When a (110) film of TaNbSi (about 9 Å thick ({112} on the underlying tetragonal axes), with W for the outermost Ta) is calculated with HSE06, the computed band gap is 0.00 eV.
We ran HSE06 on Ag₂AsS₃ in Imm2, #44 and found that its computed band gap is 0.00 eV.